Calculated properties

PBE gives MgTlH3 in Pm-3m (+3% biaxial strain in the (110) plane, other dimensions held) an energy relative to the unstrained structure of 6.301 meV atom⁻¹ and an avg. in-plane stress (+ = tension) of 2.602 GPa.
PET-OMat-S+D3(BJ) (machine-learned potential) predicts that Ga₂SeTe in P-6m2 (remark: without LO-TO splitting) has a highest optical phonon frequency at Γ of 288 1/cm.